Q: What does PET-OMat-S (machine-learned potential) give for the ordered Hf₀.₅Ti₀.₅N (10-10) surface (P-3m1) (film thickness 5.3 Å)?
A: The surface energy is 1.56 J/m2.

Q: What does PBEsol give for the ordered Hf₀.₅Ti₀.₅O₂ (100) surface (I-4m2) (film thickness 7.8 Å)?
A: The surface energy is 0.77 J/m2.

Q: What does r2SCAN give for the TiMo (010) surface (Cmmm) (film thickness 21.0 Å)?
A: The surface energy is 2.34 J/m2.

Q: What does PBEsol give for the rocksalt CaO (001) surface (film thickness 9.6 Å)?
A: The surface energy is 0.72 J/m2.
Experiment gives CaO (Fm-3m) a mean surface energy of 1.31 J/m² (298 K, surface enthalpy).

Task: estimate the PBEsol+D3 result for the InAlO₃ (11-20) surface (R3c) (film thickness 10.3 Å) (remark: doubtful: it includes the strain energy of another functional's geometry).
Answer: surface energy 1.80 J/m2

Q: What does MACE-MPA-0 (machine-learned potential) give for the TiVO₄ (100) surface (Cmmm) (film thickness 6.5 Å)?
A: The surface energy is 0.21 J/m2.

Q: What does LDA give for the ordered PbS₀.₇₅Se₀.₂₅ (10-10) surface (R-3m) (film thickness 6.2 Å) (remark: doubtful: it includes the strain energy of another functional's geometry)?
A: The surface energy is 0.55 J/m2.

Task: estimate the r2SCAN result for the Ga₂AlPAs₂ (010) surface (Imm2) (film thickness 5.9 Å) (remark: doubtful: it includes the strain energy of another functional's geometry).
Answer: surface energy 0.77 J/m2

Task: estimate the PET-OMAD-S (machine-learned potential) result for the GaAlPSb (11-20) surface (R3m) (film thickness 6.1 Å).
Answer: surface energy 0.67 J/m2

Task: estimate the PBE+D4 result for the InGaPAs (11-20) surface (P3m1) (film thickness 8.1 Å) (remark: doubtful: it includes the strain energy of another functional's geometry).
Answer: surface energy 0.61 J/m2

Q: What does PBEsol give for the C11b MoSi₂ (001) surface (film thickness 11.7 Å)?
A: The surface energy is 2.63 J/m2.

Task: estimate the PET-MAD-S 1.6 (machine-learned potential) result for the InGa₂Al₂As₅ (11-20) surface (R3m) (film thickness 8.1 Å).
Answer: surface energy 0.69 J/m2